titanium disilicide [Fddd], Sc-on-Si substitution, rich limits set by the pure elements or spontaneous vacancies, ignoring other compounds; r2SCAN (remark: not checked against measurements); dissolution energy of Sc from bulk Sc (Ti-rich): 0.32 eV; dissolution energy of Sc from bulk Sc (Si-rich): 1.11 eV
(110) facet of MgF2, reaction Mg* + 2 F* + 2 CH3COOH(g) → Mg vacancy + Mg(CH3COO)2(g) + 2 HF(g) at a top Mg atom (originally bonded to 5 F), 1.58 nm² cell; ωB97M-V//r2SCAN+rVV10 (remark: r2SCAN+rVV10 missed its lab check on which materials etch); ΔE_rxn per atom removed (overall reaction): 5.06 eV
free-standing (110) film of 10 cation layers cut from zinc blende (F-43m) ZnO, indexed on a 4.5 × 4.5 × 4.5 Å cell, 2×2 cell, with 3 HF taken up on each face per 58 Å² cell; r2SCAN+rVV10 (remark: not checked against measurements); average bond length of 2-fold coordinated surface F: 2.08 Å; average Bader charge of surface F_2c: -0.78 e; average bond length of 3-fold coordinated surface F: 2.14 Å; average Bader charge of surface F_3c: -0.79 e; average bond length of 3-fold coordinated surface O: 1.93 Å; average Bader charge of surface O_3c: -1.23 e
amorphous In-Ga oxide (In:Ga = 1:2), O atom (bonded to 1 In and 2 Ga; 3.59 Å from the defect) at interstitial H (charge -1; as a hydroxyl; nearest metals Ga at 2.3 Å, Ga at 2.4 Å, Ga at 2.6 Å, Ga at 3.0 Å and In at 3.3 Å); r2SCAN (remark: such values missed their lab check; a learned potential made the glass; metals trap two of the electrons, and in HSE06 such forms are almost never as stable as charge +1); ¹⁷O C_Q: 5.52 MHz; quadrupolar asymmetry parameter η_Q: 0.60
Si-Si bond of Si(OH)-Si at a corner of an H-terminated ten-atom silicon cluster (a (111) surface model), oxidized by H2O2 in the presence of HF in water, 3 further explicit waters, etchant at 1 mol/L, its parts already together, an alternative to the lowest path found, multistep oxidation; r2SCAN-D4/SMD//B3LYP-D4 (remark: this method missed its lab check); Gibbs energy of activation at 25 °C taken as the largest increase from the reactants or any preceding minimum: 71.8 kJ mol⁻¹
Si on Al's site near the interface of amorphous Al2O3 on amorphous InGa3Zn2O8, 0.3 Å into the amorphous InGa3Zn2O8 from interface 1, at a site bonded to 5 O, Fermi level at the VBM of amorphous InGa3Zn2O8, against Si and fcc Al; r2SCAN (remark: one site in one model; not checked against measurements); defect formation energy E_f for q = +1: -1.46 eV
iridium monosilicide [Pnma], Ga diffusion via vacancies, on Si's site, paired with a vacancy of Si, axes b < a < c; RPBE on r2SCAN geometries (remark: the same calculation in r2SCAN missed its lab check); extrinsic diffusion activation energy (fixed vacancy concentration): 0.94 eV
rock-salt magnesium oxide, F–B defect pair (F_O–B_Mg), charge -1, spin 1/2, about Cs symmetry, nucleus: B with 1 O at 1.41 Å and 3 Mg at 2.25 to 2.50 Å, part of the defect and with the most spin; HSE06 (remark: in a test radical the isotropic part was over 25% off the all-electron value); a_iso(¹¹B): 228 MHz; b(¹¹B) (A∥ = a + 2b): 42.7 MHz
antipolar orthorhombic (Pbca) ZrO2 doped with 6.25 cat.% Pr, charge-compensated by oxygen vacancies on 1.56% of the O sites, stress-free, one quasi-random Zr30Pr2O63 cell; LDA (remark: not checked against measurements; 4f levels left out); computed band gap E_g (counting any defect levels): 3.41 eV
a-SiO2 (4.1 Si-CH3/nm²), N atom (bonded to O and Si of the surface) of adsorbed atomic N, coverage 0.69 per nm²; HSE06 ΔSCF on r2SCAN+rVV10 geometries (remark: its lab check passed, but had no case like this; one small patch, and a learned potential made the glass; at best metastable, as a reacted form is lower; a bond of the surface opens; less sure, as electrons probably drifted into a level that the hole pulls down; about the mean of a spin-split line); N 1s binding energy (referenced to the vacuum level of the adsorbate-free surface, calibrated to one measured line): 404.94 eV
beta-gallium oxide, Li–Ca defect pair (Li_Ga–Ca_Ga), charge -2, spin 1/2, on the Ga site with 4 O at a mean 1.84 Å and the Ga site with 6 O at a mean 2.00 Å, about C1 symmetry, nucleus: Ga with 6 O at 1.93 to 2.03 Å, 1.93 Å from the atom with the most spin; DD-PBE0 on HSE06 geometries; ⁶⁹Ga quadrupole coupling constant: 9.70 MHz; ∫(ρ↑ − ρ↓) dV over the atom's Voronoi cell: -0.006 electrons
multilayer MoSe2 (layers: 5, stacking: AbA BcB AbA CaC AbA), sites lettered from the bottom, anions in capitals; r2SCAN+rVV10 (remark: not checked against measurements); site-averaged electrostatic potential difference φ_5 − φ_4 (layers indexed bottom to top): -54.1 mV; upward e⁻ transfer (layer 4 → layer 5): 1.59 ×10¹² cm⁻²
amorphous Ga-Zn oxide (Ga:Zn = 2:1), O atom (neighbours Ga at 1.84 Å (which has 5 O), Ga at 1.88 Å (4 O), Zn at 1.96 Å (4 O)), defect-free, quenched sample 7, 1 eV broadening, energy scale calibrated to ZnO's measured peak; r2SCAN with half a core hole (remark: not checked against measurements; a learned potential made the glass); oxygen K-edge photoabsorption cross section at peak 1 of 2: 1.14 Mb; σ_peak (O K-edge, 2nd of 2 peaks): 0.45 Mb
C(100)-(2×1):H diamond with one H per dimer C, etch step (*C)2(*CH)CH + HCl(g) → (*C)2CHCl + *CH2 (HCl breaking the C-C dimer bond), 1.01 nm² cell; r2SCAN+rVV10 (remark: the saddle covers only a later part of the step); C-Cl distance at the transition state (a bond that the reaction forms): 2.64 Å; C-H distance at the transition state (a bond that the reaction forms): 1.10 Å; scissile Cl–H bond length in the transition structure: 2.24 Å; scissile C–C bond length in the transition-state geometry: 2.62 Å
amorphous InGaZnO_x (In/Ga/Zn molar ratio 3/2/1), In atom (bonded to 6 O; 3.21 Å from the defect) at an O vacancy holding two H (charge 0; as two H on metals; the missing O was bonded to 2 In and 1 Ga; nearest metals Ga at 2.0 Å, In at 2.0 Å, In at 2.2 Å, Ga at 3.2 Å and Ga at 3.4 Å); LAK on r2SCAN geometries (remark: such values missed their lab check, which had only other elements; a learned potential made the glass); ¹¹⁵In quadrupolar coupling constant C_Q: -231 MHz
W-for-Ga substitution with extra H near the interface of a-SiO2 capping a-InGaZnO4 (model 2), 1.8 Å into the amorphous InGaZnO4 from interface 1; HSE06 (remark: one site in one model; the passivant doesn't stay bonded at the defect); net spin moment, q = +4: 0.00 μB
one Zr atom filling a single Si vacancy 3.0 Å beneath the Co/Si-terminated (100) facet of CoSi; rev-vdW-DF2 (remark: this method missed its lab check on pure metals; the clean slab may be magnetic); formation energy of substitutional Zr on the Si site (referenced to the elemental solids): 1.16 eV
short-circuited Pt(001)/BaTiO3(001)/Pt(001) capacitor with a tetragonal P4mm film, 17 cation planes thick, ending in BaO, fcc Pt strained to fit the film, abrupt single-domain model, with Pb in place of all the outermost cations at its top interface, polarized toward the top interface; RPBE on r2SCAN+rVV10 geometries (remark: the same calculation in HSE06 missed its lab check); electron barrier height for polarization directed away from the interface: 0.55 eV; electron barrier height for polarization directed toward the interface: 0.46 eV; p-type SBH (polarization away from the interface): 1.36 eV; p-type Schottky barrier with polarisation pointing towards the interface: 1.45 eV
SiH4 adsorbed on Ir(111) precovered with 1.9 hfac per nm², 1.61 nm² cell, hfac: hexafluoroacetylacetonate; rev-vdW-DF2 (remark: it may split as it lands); intramolecular Si–H bond length of the adsorbed species: 1.49 Å
amorphous Ga-Zn mixed oxide with a molar Ga-to-Zn ratio of 1:5, Zn atom (bonded to 5 O at 2.00 to 2.11 Å), defect-free, quenched sample 3; r2SCAN with semicore states (remark: such values missed their lab check; a learned potential made the glass); ⁶⁷Zn C_Q: 10.9 MHz
Si vacancy near the SiO2/Si0.5Ge0.5(001) interface (Si0.5Ge0.5 strained to Si), 4.9 Å into the Si0.5Ge0.5 from interface 1, at a site bonded to 2 Ge + 2 Si; HISS (remark: one site in one model; one charge is only metastable; the defect moves or rebonds away from this site; a nearby site is lower; a lower state of another sort isn't counted; the same calculation in HSE06 missed its lab check); energy of the -2/-3 transition level relative to the valence-band edge of Si0.5Ge0.5: 1.14 eV
an extra Rh atom in organosilicate glass (SiCOH) with CH2 as a quarter of its bridges, Fermi level at mid-gap; HSE06 on r2SCAN geometries (remark: not checked against measurements; the glass is a bond-switching model); thermodynamically stable charge state: 0.00 e
gaseous WCl5(OtBu), name: (tert-butoxo)pentachlorotungsten; ωB97X-D3(BJ); maximum Cl-W-O angle: 176 degrees
the reaction (CH3)2NNH2* → CH3N(CH2)NH2* + H* on Rh(111) precovered with 3.0 CH2CHCH2 per nm², 1.01 nm² cell; RPBE//rev-vdW-DF2 (remark: the barrier may be too high, as the path starts above the reactants' lowest state; the layer rearranges into a higher form than its reference, and a lower one may exist); ΔΔE_TS (covered − clean, each vs. gas phase): 1.63 eV
amorphous In-Zn mixed oxide with a molar In-to-Zn ratio of 5:1, In atom (bonded to 5 O; 3.36 Å from the defect) at interstitial H (charge -1; as H on metal; nearest metals In at 1.7 Å, In at 2.5 Å, In at 3.1 Å, In at 3.3 Å and In at 3.4 Å); LAK on r2SCAN geometries (remark: such values missed their lab check, which had only other elements; a learned potential made the glass; usually not the lowest form at this charge; includes a lasting rearrangement of the glass); ¹¹⁵In quadrupolar coupling constant C_Q: -166 MHz
tetragonal SrTiO3 [I4/mcm], Re on Ti's site, net spin 1 μB at charge +2 and 2 μB at charge +1; DD-r2SCAN (remark: the carrier changes its orbital on the way; depends on the cell's size; may include a distortion of the host itself; such barriers missed their lab check, and real ones can be far lower); E_b (Marcus), electron capture, q = +2: 0.04 eV; hole capture barrier from Marcus theory (initial charge state +1): 0.62 eV
Mn-doped Al(111) with 0.25 ML Mn substituted in the surface layer; RPBE (remark: the added element's arrangement is assumed); work function Φ: 3.97 eV
substitutional Si at an Al site of the coincidence interface joining Al-terminated θ-phase CuAl2(001) to N-terminated WC-structured TaN(0001), substituting on the most compressed Al site, one solute atom per 1.08 nm², matched at 3:15 surface cells, rotated by 15°, TaN strained by 0.1% and -3.7%; r2SCAN (remark: not checked against measurements; an idealized interface, with no sites tried inside the TaN); E_seg vs. substitutional solute in bulk CuAl2 (E_seg < 0: segregation favored): 0.98 eV
[Co(C6H5N3)(H2O)5]²⁺ + C6H5N3 ⇌ [Co(C6H5N3)2(H2O)4]²⁺ + H2O in water, ligand, in any protonation state: benzotriazole; ωB97M-V/SMD//B3LYP-D4 with no outer waters (remark: this method missed its lab check; the method's mean absolute error on like measurements is 9.3 log units); binding constant expressed as log10 K at 25 °C: 1.9; Δ_rG° at 25 °C: -10.9 kJ mol⁻¹
amorphous In-Ga mixed oxide with a molar In-to-Ga ratio of 3:1, O atom (bonded to 3 In and 1 Ga at 2.17 to 2.30 Å), defect-free, quenched sample 7; LAK on r2SCAN geometries (remark: such values missed their lab check; a learned potential made the glass); ¹⁷O C_Q: 3.87 MHz
hexagonal lanthanum oxide [P-3m1], Fe-on-La substitution, charge +2, spin 7/2, about Cs symmetry, nucleus: La with 8 O at 2.35 to 2.85 Å, 4.2 Å from the atom with the most spin; r2SCAN on HSE06 geometries; ∫(ρ↑ − ρ↓) dV over the atom's Voronoi cell: -0.010 electrons
reaction of H3O⁺(aq) with the SiO2 model cluster Si(OSiH3)2F-OSiH3 that hydrolyzes the Si–O bond, 3 further explicit waters, etchant at 1 mol/L, associative path; r2SCAN-D4/SMD//B3LYP-D4 (remark: this method missed its lab check; the change with temperature is unreliable; probably too high, as the hydronium must stay beside the bond); lg(k/s⁻¹) per bond from Eyring theory at 80 °C and c(etchant) = 1 mol/L: -1.2; lg(k/s⁻¹) per bond from Eyring theory at 160 °C and c(etchant) = 1 mol/L: -0.6